DFT results

Task: estimate the r2SCAN + SOC result for electrons in KH (space group Fm-3m).
Answer: thermopower S with 1e+18 carriers/cm³ at 600 K -630 uV/K, thermopower S with 1e+19 carriers/cm³ at 600 K -432 uV/K, thermopower S with 1e+20 carriers/cm³ at 600 K -239 uV/K and thermopower S with 1e+21 carriers/cm³ at 600 K -84 uV/K

Task: estimate the HSE06 + SOC result for holes in SrMg(SO4)2 (space group R-3, #148) (remark: The holes are so heavy that they may hop rather than move in bands, which the calculation assumes).
Answer: thermopower S with 1e+18 carriers/cm³ at 600 K 882 uV/K, thermopower S with 1e+19 carriers/cm³ at 600 K 684 uV/K, thermopower S with 1e+20 carriers/cm³ at 600 K 486 uV/K and thermopower S with 1e+21 carriers/cm³ at 600 K 290 uV/K

Q: What does r2SCAN + SOC give for electrons in BaSiN2 (space group Cmce)?
A: The thermopower S with 1e+18 carriers/cm³ at 600 K is -724 uV/K, the thermopower S with 1e+19 carriers/cm³ at 600 K is -526 uV/K, the thermopower S with 1e+20 carriers/cm³ at 600 K is -330 uV/K and the thermopower S with 1e+21 carriers/cm³ at 600 K is -149 uV/K.

Task: estimate the HSE06 + SOC result for holes in AgZn2GaSe4 (space group I-42m, #121).
Answer: thermopower S with 1e+18 carriers/cm³ at 600 K 622 uV/K, thermopower S with 1e+19 carriers/cm³ at 600 K 425 uV/K, thermopower S with 1e+20 carriers/cm³ at 600 K 239 uV/K and thermopower S with 1e+21 carriers/cm³ at 600 K 104 uV/K

Task: estimate the r2SCAN + SOC result for holes in Sr3Ca3As4P2 (space group P-62m, #189) (remark: The undoped crystal's own electrons and holes change the coefficient by 10 μV/K or more up to 10¹⁹ per cm³ at 600 K and up to 10²⁰ at 900 K, and the second set's often at heavier doping and lower temperature too. Those values, of which some even have their sign reversed, hang on the gap, and on giving electrons and holes the same relaxation time. r2SCAN usually makes a gap too narrow. HSE06 gives these bands a gap of 0.65 eV).
Answer: thermopower S with 1e+18 carriers/cm³ at 600 K -55 uV/K, thermopower S with 1e+19 carriers/cm³ at 600 K 303 uV/K, thermopower S with 1e+20 carriers/cm³ at 600 K 169 uV/K and thermopower S with 1e+21 carriers/cm³ at 600 K 59 uV/K

Task: estimate the HSE06 + SOC result for holes in Cs2TiF6 (space group Fm-3m) (remark: The holes are so heavy that they may hop rather than move in bands, which the calculation assumes).
Answer: thermopower S with 1e+18 carriers/cm³ at 600 K 940 uV/K, thermopower S with 1e+19 carriers/cm³ at 600 K 742 uV/K, thermopower S with 1e+20 carriers/cm³ at 600 K 543 uV/K and thermopower S with 1e+21 carriers/cm³ at 600 K 346 uV/K

Q: What does HSE06 + SOC give for electrons in Ge8Te7Se (space group R3m)?
A: The thermopower S with 1e+18 carriers/cm³ at 600 K is -394 uV/K, the thermopower S with 1e+19 carriers/cm³ at 600 K is -274 uV/K, the thermopower S with 1e+20 carriers/cm³ at 600 K is -156 uV/K and the thermopower S with 1e+21 carriers/cm³ at 600 K is -100 uV/K.

Task: estimate the r2SCAN + SOC result for free carriers (electrons) in lutetium pyrosilicate (space group P4_32_12, #96).
Answer: thermopower S with 1e+18 carriers/cm³ at 600 K -491 uV/K, thermopower S with 1e+19 carriers/cm³ at 600 K -296 uV/K, thermopower S with 1e+20 carriers/cm³ at 600 K -123 uV/K and thermopower S with 1e+21 carriers/cm³ at 600 K -41 uV/K

Q: What does HSE06 + SOC give for free carriers (electrons) in Na2Sb2(C2O4)F6 (space group C2/c, #15) (remark: The electrons are so heavy that they may hop rather than move in bands, which the calculation assumes)?
A: The thermopower S with 1e+18 carriers/cm³ at 600 K is -769 uV/K, the thermopower S with 1e+19 carriers/cm³ at 600 K is -571 uV/K, the thermopower S with 1e+20 carriers/cm³ at 600 K is -372 uV/K and the thermopower S with 1e+21 carriers/cm³ at 600 K is -172 uV/K.

Task: estimate the HSE06 + SOC result for holes in Li4Ca3Si2N6 (space group C2/m, #12).
Answer: thermopower S with 1e+18 carriers/cm³ at 600 K 667 uV/K, thermopower S with 1e+19 carriers/cm³ at 600 K 469 uV/K, thermopower S with 1e+20 carriers/cm³ at 600 K 274 uV/K and thermopower S with 1e+21 carriers/cm³ at 600 K 97 uV/K

Q: What does r2SCAN + SOC give for holes in lutetium hafnate (space group C2/m, #12)?
A: The thermopower S with 1e+18 carriers/cm³ at 600 K is 762 uV/K, the thermopower S with 1e+19 carriers/cm³ at 600 K is 564 uV/K, the thermopower S with 1e+20 carriers/cm³ at 600 K is 367 uV/K and the thermopower S with 1e+21 carriers/cm³ at 600 K is 183 uV/K.

Task: estimate the r2SCAN + SOC result for holes in K2Au2SnS4 (space group P-1).
Answer: thermopower S with 1e+18 carriers/cm³ at 600 K 622 uV/K, thermopower S with 1e+19 carriers/cm³ at 600 K 424 uV/K, thermopower S with 1e+20 carriers/cm³ at 600 K 231 uV/K and thermopower S with 1e+21 carriers/cm³ at 600 K 65 uV/K